Formula & Symmetry & Case & Method & Result \\
\hline
Pd6Sn2Te & P-62m & Fe substituting for Pd (13-fold site), 1 in 18 & r2SCAN & unit cell dimension a 7.449 Å; lattice constant c 3.231 Å; avg. dopant–NN distance (13 neighbors) 2.954 Å; volumetric strain based on volume per atom -0.148 % \\
tetragonal iron aluminum germanide FeAlGe & P4$_2$/mmc & Ga incorporated on the Al sublattice, 12.5% Ga doping & r2SCAN & unit cell dimension a 4.017 Å; lattice constant c 5.365 Å; avg. dopant–NN distance (10 neighbors) 2.653 Å; volumetric strain based on volume per atom 0.101 % \\
triclinic Ag$_2$HPS$_4$ & P1 & Ge incorporated on the P sublattice, 1 out of 4 & r2SCAN & unit cell dimension a 5.609 Å; unit-cell parameter b 5.585 Å; lattice constant c 6.383 Å; avg. dopant–NN distance (4 neighbors) 2.229 Å; volumetric strain based on volume per atom 1.569 % \\
hexagonal Tl$_3$CO$_3$F & P6$_3$/m & - & PBEsol & unit cell dimension a 7.469 Å; lattice constant c 5.962 Å \\
Co4PtNi3 & Pmma & - & r2SCAN & unit cell dimension a 8.189 Å; unit-cell parameter b 5.000 Å; lattice constant c 4.443 Å \\
hexagonal scandium indium sulfide ScInS$_2$ & P6$_3$/mmc & - & HSE06 & unit cell dimension a 3.738 Å; lattice constant c 14.94 Å; ρ$_{calc}$ 4.113 g/cm^3; mean nearest-neighbor separation 2.731 Å; shortest interatomic contact 2.590 Å \\
Co5Pt3Ni6 & P3m1 & - & PBEsol & unit cell dimension a 2.577 Å; lattice constant c 28.51 Å \\
hexagonal zirconium zinc indium carbide Zr$_4$ZnInC$_2$ & P$\bar{6}$m2 & Ga incorporated on the Zn sublattice, 1 out of 4 & r2SCAN & unit cell dimension a 3.342 Å; lattice constant c 14.67 Å; avg. dopant–NN distance (12 neighbors) 3.176 Å; volumetric strain based on volume per atom -0.143 % \\
Ba2AgAuSb2 & P-6m2 & - & r2SCAN & unit cell dimension a 4.828 Å; lattice constant c 9.379 Å \\
tetragonal intermetallic Ta$_5$W$_4$Co & P4/mmm & - & r2SCAN & unit cell dimension a 3.205 Å; lattice constant c 15.86 Å; ρ$_{calc}$ 17.32 g/cm^3; mean nearest-neighbor separation 2.757 Å; average distance from Co to its 8 nearest neighbors 2.707 Å \\
rhombohedral SrSiH$_6$ & R$\bar{3}$m & - & HSE06 & unit cell dimension a 6.610 Å; lattice constant c 6.204 Å; ρ$_{calc}$ 2.583 g/cm^3; mean nearest-neighbor separation 1.704 Å; average distance from Si to its 6 nearest neighbors 1.589 Å \\
cubic titanium trifluoride & Pm$\bar{3}$m & Ru incorporated on the Ti sublattice, 1 out of 8 & r2SCAN & unit cell dimension a 3.919 Å; avg. dopant–NN distance (6 neighbors) 2.038 Å; volumetric strain based on volume per atom 0.630 % \\
Ba3Ga5 & P63/mmc & - & r2SCAN & unit cell dimension a 5.988 Å; lattice constant c 14.18 Å \\
monoclinic strontium molybdenum oxide Sr$_2$MoO$_5$ & C2/m & Ta incorporated on the Mo sublattice, 1 out of 4 & r2SCAN & unit cell dimension a 12.69 Å; unit-cell parameter b 6.195 Å; lattice constant c 7.156 Å; avg. dopant–NN distance (4 neighbors) 1.856 Å; volumetric strain based on volume per atom -0.344 % \\
CoNiCu3Al5 & P4mm & - & r2SCAN & unit cell dimension a 2.907 Å; lattice constant c 14.62 Å \\
monoclinic SbSeO & C2 & - & rVV10 & unit cell dimension a 15.43 Å; unit-cell parameter b 4.003 Å; lattice constant c 4.244 Å; ρ$_{calc}$ 5.534 g/cm^3; mean nearest-neighbor separation 2.176 Å; β (conventional cell) 97.04 ° \\
orthorhombic intermetallic IrCo$_6$Ni$_5$ & Immm & - & r2SCAN & unit cell dimension a 3.559 Å; unit-cell parameter b 7.243 Å; lattice constant c 10.28 Å; ρ$_{calc}$ 10.51 g/cm^3; mean nearest-neighbor separation 2.439 Å; shortest interatomic contact 2.418 Å \\
trigonal Nb$_2$W$_2$SeTe$_7$ & P3m1 & Bi incorporated on the Te sublattice (site 6 of 7), 1 out of 21 & r²SCAN+rVV10 & unit cell dimension a 3.576 Å; lattice constant c 28.16 Å; avg. dopant–NN distance (3 neighbors) 3.008 Å; volumetric strain based on volume per atom 0.179 % \\
paratellurite (tellurium dioxide) & - & W incorporated on the Te sublattice, 1 out of 8 & HSE06 & unit cell dimension a 4.964 Å; lattice constant c 7.197 Å; avg. dopant–NN distance (4 neighbors) 1.988 Å; volumetric strain based on volume per atom -3.811 % \\
triclinic Ta$_2$PTe$_7$I$_2$ & P1 & small pair separation & r²SCAN+D3(BJ) & unit cell dimension a 9.197 Å; unit-cell parameter b 9.251 Å; lattice constant c 9.660 Å; d$_{min}$(P–P) 2.164 Å \\
Sr2SnO4 & P42/ncm & Ge substituting for Sn, 1 in 4 & PBEsol & unit cell dimension a 5.692 Å; lattice constant c 12.36 Å; avg. dopant–NN distance (6 neighbors) 1.932 Å; volumetric strain based on volume per atom -3.250 % \\
KTe & P-62m & Rb substituting for K (site 1 of 2), 1 in 18 & r2SCAN & unit cell dimension a 9.596 Å; lattice constant c 6.539 Å; avg. dopant–NN distance (6 neighbors) 3.637 Å; volumetric strain based on volume per atom 0.632 % \\
tetragonal intermetallic RhPt$_2$Zn$_4$ & I4/mmm & Al incorporated on the Zn sublattice, 6.25% Al doping & r2SCAN & unit cell dimension a 5.802 Å; lattice constant c 6.335 Å; avg. dopant–NN distance (12 neighbors) 2.783 Å; volumetric strain based on volume per atom 0.028 % \\
monoclinic ordered Sn$_{0.125}$Ge$_{0.25}$Si$_{0.625}$ & Pm & C incorporated on the Ge sublattice (next to 3 Si and 1 Sn), 1 out of 8 & r2SCAN & unit cell dimension a 6.823 Å; unit-cell parameter b 3.922 Å; lattice constant c 6.820 Å; avg. dopant–NN distance (4 neighbors) 2.072 Å; volumetric strain based on volume per atom -3.947 % \\
monoclinic manganese arsenide Mn$_3$As & P2$_1$/m & Pb incorporated on the As sublattice, 1 out of 8 & r2SCAN & unit cell dimension a 3.911 Å; unit-cell parameter b 3.912 Å; lattice constant c 8.537 Å; avg. dopant–NN distance (9 neighbors) 2.824 Å; volumetric strain based on volume per atom 7.519 % \\
rhombohedral rubidium scandium silver fluoride Rb$_2$ScAgF$_6$ & R$\bar{3}$ & Ti incorporated on the Sc sublattice, 1 out of 4 & r2SCAN & unit cell dimension a 6.259 Å; lattice constant c 14.98 Å; avg. dopant–NN distance (6 neighbors) 1.975 Å; volumetric strain based on volume per atom -0.729 % \\
monoclinic ordered In$_{0.6}$Ga$_{0.4}$Te & C2/m & - & PBEsol & unit cell dimension a 7.374 Å; unit-cell parameter b 4.261 Å; lattice constant c 17.54 Å \\
tetragonal ordered Hf$_{0.875}$Ti$_{0.125}$C & P4/mmm & - & r2SCAN & unit cell dimension a 4.611 Å; lattice constant c 9.206 Å \\
Sn2Ge2Si3 & Cm & - & r2SCAN & unit cell dimension a 7.145 Å; unit-cell parameter b 4.123 Å; lattice constant c 23.73 Å \\
intermetallic WCu$_4$Al$_3$ & - & thin (110)-oriented layer, thickness: approx. 8 Å & PBEsol & unit cell dimension a 3.937 Å; unit-cell parameter b 13.33 Å; mean nearest-neighbor separation 2.501 Å; thickness d from the bottommost to the topmost atom 6.311 Å \\
PdGeS2Se & C2/m & P substituting for S (2-fold site), 1 in 12 & r²SCAN+rVV10 & unit cell dimension a 14.24 Å; unit-cell parameter b 3.516 Å; lattice constant c 9.323 Å; avg. dopant–NN distance (2 neighbors) 2.318 Å; volumetric strain based on volume per atom -0.256 % \\
tetragonal intermetallic NbPd$_8$ & I4/mmm & - & r2SCAN & unit cell dimension a 8.308 Å; lattice constant c 3.940 Å; ρ$_{calc}$ 11.53 g/cm^3; mean nearest-neighbor separation 2.730 Å; average distance from Pd to its 12 nearest neighbors 2.778 Å \\